Computed values

## VMoN2 in P3m1, Fe substitutional on vanadium (Fe_{V}) (site 1 of 2), 25% Fe doping
DFT (PBE) results
density of states within about 0.4 eV of the Fermi level: 0.456 states/eV per atom
spin polarisation near the Fermi level: 3.92 %
net spin moment of the cell: 2.617 μB
largest spin moment on one atom: 2.747 μB

## FeNi in Pm-3m
DFT (PBE) results
density of states within about 0.4 eV of the Fermi level: 1.474 states/eV per atom
spin polarisation near the Fermi level: -77.85 %
largest spin moment on one atom: 2.725 μB
measured: Fe0.5Ni0.5 (alloy, Fm-3m): ordered moment 2.6 μB (for Fe, neutron diffraction and magnetometry)

## TiNbAl6 in C2/m, neutral H interstitial, 24-atom cell
r2SCAN meta-GGA results
density of states within about 0.4 eV of the Fermi level: 0.243 states/eV per atom

## Mn2Fe3Ni7 in Fmmm
r²SCAN+rVV10 results
density of states within about 0.4 eV of the Fermi level: 0.587 states/eV per atom
spin polarisation near the Fermi level: -51.85 %
largest spin moment on one atom: 3.566 μB

## ordered Hf0.8Ti0.2N in I4/mmm
DFT (PBEsol) results
density of states within about 0.4 eV of the Fermi level: 0.337 states/eV per atom

## W6Re in C2/m, vanadium substitutional on W (next to 2 Re and 6 W), 16.7% V doping
r2SCAN meta-GGA results
density of states within about 0.4 eV of the Fermi level: 0.484 states/eV per atom

## ZrSnSe4, 2D sheet
DFT-LDA results
density of states within about 0.4 eV of the Fermi level: 0.217 states/eV per atom

## MoVS4 in P-3m1
r²SCAN+D3(BJ) results
density of states within about 0.4 eV of the Fermi level: 0.149 states/eV per atom
spin polarisation near the Fermi level: -34.18 %
largest spin moment on one atom: 0.841 μB

## A15 trivanadium silicide in Pm-3n, Hf substitutional on vanadium (Hf_{V}), 1 out of 24
LAK results
density of states within about 0.4 eV of the Fermi level: 1.105 states/eV per atom

## VCr in Pm-3m
vdW-DF-cx results
density of states within about 0.4 eV of the Fermi level: 0.882 states/eV per atom

## NbWS2Se2 in P-6m2
GFN1-xTB (tight binding) results
remark: doubtful: it relaxed to a cell whose proportions differ from the given one's by over 8%
density of states within about 0.4 eV of the Fermi level: 0.571 states/eV per atom

## NiSi2 in Fm-3m
rSCAN results
density of states within about 0.4 eV of the Fermi level: 0.262 states/eV per atom

## W2PtCuAl8 in P4/mmm, neutral W vacancy (V_{W}) (next to 8 Al and 2 Pt), 24 atoms per supercell
DFT (PBEsol) results
density of states within about 0.4 eV of the Fermi level: 0.361 states/eV per atom

## ordered Hf0.5Zr0.5C in R-3m, neutral Zr antisite on the Hf site (Zr_{Hf}), 28 atoms per supercell
WC results
remark: doubtful
density of states within about 0.4 eV of the Fermi level: 0.145 states/eV per atom

## Hf2ZrTiSi4 in Pm, Bi substituting for Si (site 1 of 4), 1 in 16
r2SCAN meta-GGA results
density of states within about 0.4 eV of the Fermi level: 0.319 states/eV per atom

## niobium disilicide (NbSi2) in P3212
r2SCAN meta-GGA results
density of states within about 0.4 eV of the Fermi level: 0.300 states/eV per atom

## PtNiAl2 in Pmn21
r2SCAN meta-GGA results
density of states within about 0.4 eV of the Fermi level: 0.343 states/eV per atom

## ordered Zr0.5Ti0.5Re2 in P63mc
AM05 results
density of states within about 0.4 eV of the Fermi level: 1.045 states/eV per atom

## hexagonal Sc3In in P63/mmc, Pb substitutional on In (Pb_{In}), 25% Pb doping
DFT (PBE) results
remark: doubtful
density of states within about 0.4 eV of the Fermi level: 1.438 states/eV per atom

## ordered WTe0.75S1.25, 2D sheet
DFT (PBE) results
density of states within about 0.4 eV of the Fermi level: 0.235 states/eV per atom
energy of mixing from WTe2 and WS2 as such sheets: -30.84 meV/atom

## Au5CuSn6 in R-3, neutral Au vacancy (V_{Au}) (site 3 of 3), 24 atoms per supercell
WC results
density of states within about 0.4 eV of the Fermi level: 0.368 states/eV per atom

## PdAu in R-3m, Ag substituting for Au, 1 in 16
DFT (PBEsol) results
remark: doubtful
density of states within about 0.4 eV of the Fermi level: 0.645 states/eV per atom

## HfZrNbN3 in I4mm
vdW-DF results
density of states within about 0.4 eV of the Fermi level: 0.334 states/eV per atom

## NbSSe in P-6m2
PBE+D3(BJ) results
remark: doubtful
density of states within about 0.4 eV of the Fermi level: 0.686 states/eV per atom

## Ta6SnPb in Pm-3
DFT (PBEsol) results
remark: doubtful
density of states within about 0.4 eV of the Fermi level: 0.896 states/eV per atom

## ordered In0.5Ga0.5Te in R-3m, Pb substitutional on In (Pb_{In}), 1 out of 7
optB88-vdW results
density of states within about 0.4 eV of the Fermi level: 0.393 states/eV per atom

## CoNiSi4 in Pmmn, neutral Si antisite on the Ni site (Si_{Ni}), 24 atoms per supercell
DFT-LDA results
density of states within about 0.4 eV of the Fermi level: 0.286 states/eV per atom

## ZrSnS2TeSe, 2D sheet
r2SCAN meta-GGA results
remark: doubtful
density of states within about 0.4 eV of the Fermi level: 0.185 states/eV per atom

## MgY2Ge2 in P4/mbm, Si substitutional on Ge (Si_{Ge}), 12.5% Si doping
r2SCAN meta-GGA results
density of states within about 0.4 eV of the Fermi level: 0.273 states/eV per atom

## KYPt2P2 in Pmm2, neutral P vacancy (V_{P}) (site 1 of 2), 24 atoms per supercell
DFT (PBE) results
density of states within about 0.4 eV of the Fermi level: 0.455 states/eV per atom

## ordered Zr0.5Ti0.5N in R-3m, neutral Ti vacancy (V_{Ti}), 32 atoms per supercell
DFT (PBE) results
density of states within about 0.4 eV of the Fermi level: 0.343 states/eV per atom

## Ge2C3Si3 in P3m1
r2SCAN meta-GGA results
density of states within about 0.4 eV of the Fermi level: 0.130 states/eV per atom